Q: What does rev-vdW-DF2 give for MoSi₂(112) (tetragonal, Si termination) with O on one top-plane Si site (O relaxes off the site)?
A: The signed vertical distance of O above the clean slab's top atoms is 0.39 angstrom, the off-site displacement of O is 2.04 angstrom, the nearest O–Si separation is 1.63 angstrom, the nearest O–Mo separation is 2.07 angstrom, the Bader charge on O is -1.32 e and the max. host atom displacement is 0.57 angstrom.

Q: What does rev-vdW-DF2 give for a substitutional O atom in the top layer of Pt(111) (O relaxes off the site) (remark: metastable, as the impurity lies lower away from the site)?
A: The signed vertical distance of O above the clean slab's top atoms is 1.09 angstrom, the off-site displacement of O is 2.06 angstrom, the nearest O–Pt separation is 1.93 angstrom, the Bader charge on O is -0.62 e and the max. host atom displacement is 0.14 angstrom.